{"compound": "ScMn2AlC", "space_group": "P4/mmm", "system": "spins ferromagnetic", "method": "MS2", "N(E) within ~0.4 eV of EF [states/eV per atom]": 0.562, "spin polarisation in the vicinity of the Fermi level [%]": -12.57, "largest local magnetic moment (spin contribution) [Bohr magnetons]": 1.550}
{"compound": "rhombohedral Ru₇W₃Ti₃", "space_group": "R3m", "system": "(0001) in-plane biaxial strain of +2.4%", "method": "BLYP", "N(E) within ~0.4 eV of EF [states/eV per atom]": 1.224}
{"compound": "HfTi3AlN3", "space_group": "P-6m2", "system": "-1% uniaxial strain along [11-20]", "method": "PBEsol", "N(E) within ~0.4 eV of EF [states/eV per atom]": 0.277, "elastic strain energy [meV per atom]": 1.334, "uniaxial tensile stress (negative in compression) [GPa]": -3.594}
{"compound": "trigonal Mo₂HfN₃", "space_group": "P3̄m1", "method": "r2SCAN", "N(E) within ~0.4 eV of EF [states/eV per atom]": 0.354}
{"compound": "monoclinic Co₂GeSi", "space_group": "P2₁", "system": "-1.5% [001] uniaxial strain, lateral dimensions fixed", "method": "PBE", "N(E) within ~0.4 eV of EF [states/eV per atom]": 0.431, "elastic strain energy [meV per atom]": 2.616, "uniaxial tensile stress (negative in compression) [GPa]": -4.848}
{"compound": "trigonal PbHfCSn", "space_group": "P3m1", "method": "LDA", "N(E) within ~0.4 eV of EF [states/eV per atom]": 0.411}
{"compound": "trigonal In₃B₃P₅As", "space_group": "P3m1", "system": "-1% strain applied along the [0001] axis", "method": "PBE", "N(E) within ~0.4 eV of EF [states/eV per atom]": 0.114, "elastic strain energy [meV per atom]": 1.305, "uniaxial tensile stress (negative in compression) [GPa]": -2.217}
{"compound": "delta3-molybdenum mononitride", "system": "-1% strain applied along the [0001] axis", "method": "PBE", "N(E) within ~0.4 eV of EF [states/eV per atom]": 0.399, "uniaxial tensile stress (negative in compression) [GPa]": -5.874}